Computed values

the reaction RuCp2* → Ru(cyclo[CCHCHCHCH])(Cp)* + H* on Ru(10-15) precovered with 11.8 H per nm² (slab area 1.69 × 10⁻¹⁴ cm² per cell) was studied in harmonic transition-state theory on optB88-vdW//rev-vdW-DF2 (remark: the same calculation in rev-vdW-DF2 missed its lab check on clean surfaces' barriers; may be too fast, as any rise to the separated fragments isn't counted), where its common logarithm of the reaction probability per surface collision from the gas phase at 300 °C, layer blocking not included equals 0.0.